Simulation summary

compound, symmetry, case, theory, calculated band gap [eV]
As2P5I3, Cm, at 2 GPa, PBE+D3(BJ), 0.00
ordered Bi2S1.5Te1.5, -, "nanosheet, uniaxially strained in-plane by +3%, normal to a shortest lattice vector", DFT (PBEsol), 0.83
Mg2 S3 Zn1, P3m1, -, HSE06 hybrid DFT, 3.70
Al2 Co1 Cu1, P4/mmm, under an applied pressure of 5 GPa, PW91, 0.00